DFT results

The Se(Te) defect in alpha-Bi2Te3 (site 3a, first coordination shell 6 × Bi, average site–Bi distance 3.27 Å) was studied in r²SCAN+rVV10, where its Bader charge of the Se atom (defect charge 0) equals -0.86 e.